Computed values

With r²SCAN+rVV10, we obtain for a substrate-free Hf0.5Zr0.5O2 film 5 cation layers thick, cut parallel to the (-111) plane of the monoclinic P21/c crystal (44 Å² in-plane cell with alternate Hf and Zr layers, 1 O replaced by 1 × 2 Cl at each of the two surfaces) (remark: not checked against measurements) an effective coordination number in cation layer 1 (counted from the face with the higher vacuum level) of 6.4, an effective coordination number in cation layer 2 (counted from the face with the higher vacuum level) of 6.8, an effective coordination number in cation layer 3 (counted from the face with the higher vacuum level) of 6.7, an effective coordination number in cation layer 4 (counted from the face with the higher vacuum level) of 6.8 and an effective coordination number in cation layer 5 (counted from the face with the higher vacuum level) of 6.4.
With r²SCAN+rVV10, we obtain for a substrate-free ZrO2 film 6 cation layers thick, cut parallel to the (010) plane of the monoclinic P21/c crystal (with 1 × (3 O → 2 N) substitution on each surface per 27 Å² cell) (remark: not checked against measurements) an effective coordination number in cation layer 1 (counted from the surface, mean of both faces) of 4.6, an effective coordination number in cation layer 2 (counted from the surface, mean of both faces) of 6.0 and an effective coordination number in cation layer 3 (counted from the surface, mean of both faces) of 6.7.
Calculations on a substrate-free HfO2 film 8 cation layers thick, cut parallel to the (-101) plane of the monoclinic P21/c crystal (NH groups replacing surface oxygen one for one, 3 per 35 Å² on each face) with r²SCAN+rVV10 (remark: not checked against measurements) yield an effective coordination number in cation layer 1 (counted from the surface, mean of both faces) of 5.8, an effective coordination number in cation layer 2 (counted from the surface, mean of both faces) of 6.7, an effective coordination number in cation layer 3 (counted from the surface, mean of both faces) of 6.8 and an effective coordination number in cation layer 4 (counted from the surface, mean of both faces) of 6.7.
Calculations on an unsupported (110) slab of rutile TiO2 (space group P42/mnm) containing 8 cation layers (clean slab) with r²SCAN+rVV10 (remark: not checked against measurements) yield an effective coordination number in cation layer 1 (counted from the surface, mean of both faces) of 5.0, an effective coordination number in cation layer 2 (counted from the surface, mean of both faces) of 5.6, an effective coordination number in cation layer 3 (counted from the surface, mean of both faces) of 5.8 and an effective coordination number in cation layer 4 (counted from the surface, mean of both faces) of 5.8.
Calculations on a substrate-free alpha-Al2O3 film (R-3c corundum) with (01-12) orientation and 8 layers of cations (indexing cell 4.8 × 4.8 × 13.0 Å, biaxial strain: +2%, adsorbates: none) with r²SCAN+rVV10 (remark: not checked against measurements) yield an effective coordination number in cation layer 1 (counted from the surface, mean of both faces) of 4.7, an effective coordination number in cation layer 2 (counted from the surface, mean of both faces) of 5.7, an effective coordination number in cation layer 3 (counted from the surface, mean of both faces) of 5.7 and an effective coordination number in cation layer 4 (counted from the surface, mean of both faces) of 5.8.
Calculations on a free-standing (100) film of 4 cation layers cut from body-centred tetragonal (P42/mnm) ZnO (clean slab, indexed to a 5.5 × 5.5 × 3.3 Å bulk cell) with r²SCAN+rVV10 (remark: not checked against measurements) yield an effective coordination number in cation layer 1 (counted from the surface, mean of both faces) of 3.4 and an effective coordination number in cation layer 2 (counted from the surface, mean of both faces) of 3.9.